Simulation summary

r²SCAN gives substitutional Ru on the Al site at the Σ3 (112)[1-10] symmetric tilt grain boundary of CsCl-type NiAl (one solute per 0.80 nm² of boundary area) (remark: not checked against measurements; a lower, rearranged form isn't counted) a ΔE_seg for the lowest-energy segregation site, bulk NiAl substitutional reference (negative = attractive) of -0.54 eV.